- Ca3In12Sn (space group P4/mmm, No. 123), Tl_In defect (site 1 of 5), substituted fraction x = 1/24: r2SCAN unit-cell edge length a 4.656 angstrom, c-axis lattice parameter 19.32 angstrom, mean dopant-site bond length (CN = 12) 3.347 angstrom, relative change in mean atomic volume 0.483 %
- BaHfAs2 (space group R-3m, No. 166): r2SCAN heat of formation -1.28 eV atom⁻¹
- Pd3Au5 (space group Cmmm, No. 65): OFR2 (remark: doubtful: it includes the strain energy of another functional's geometry) heat of formation -0.08 eV atom⁻¹
- Ni5O8 (space group R-3m, No. 166), S_O defect (3-fold site), substituted fraction x = 1/16: PBEsol (remark: doubtful) unit-cell edge length a 5.694 angstrom, c-axis lattice parameter 14.04 angstrom, mean dopant-site bond length (CN = 3) 2.178 angstrom, relative change in mean atomic volume 1.796 %
- La2SnSe, (010)-cut slab, slab thickness of about 12 Å, indexed in the ordered cell, La atoms nearest the surface replaced with Y: MGGAC E_vac − E_F 3.01 eV
- TiMo2Si2C5 (space group R3m, No. 160), neutral V_Si defect (site 1 of 2), 40-atom simulation cell, with respect to the elemental phases: r2SCAN+SOC formation energy E_f 5.91 eV
- K2Li2SSe (space group P4mm, No. 99), P_S defect, substituted fraction x = 1/4: HSE06 calculated largest spacing between adjacent energy levels near the Fermi level 1.797 eV, calculated electronic gap between occupied and empty levels 1.024 eV, M_tot per cell 1 Bohr magnetons, maximum spin magnetic moment on a single atom 0.510 Bohr magnetons
- Fe3Sn2Ge (space group P6/mmm, No. 191), In_Ge defect, substituted fraction x = 1/6: PBEsol+DMFT (remark: not the ground state) largest paramagnetic-state d-shell local moment at long times 1.838 Bohr magnetons, largest unscreened (instantaneous) d-shell local moment 2.315 Bohr magnetons
- HgZn3Se4 (space group P3m1, No. 156): PBEsol bulk modulus B_0 60 GPa
- SrPt2Zn3 (space group P6/mmm), neutral O interstitial, 36-atom cell: HSE06 electronic density of states near the Fermi level (within about 0.4 eV) 0.278 states/eV per atom
- Ti6GaN (space group R-3), (11-20) surface, 3.8 Å film: r2SCAN electronic density of states near the Fermi level (within about 0.2 eV) 1.216 states/eV per atom
- MgNiF5 (space group C2/c), neutral Mg interstitial, 28-atom cell, from the pure elements: HSE06 (remark: not the ground state; doubtful: it includes the strain energy of another functional's geometry) formation energy E_f -7.92 eV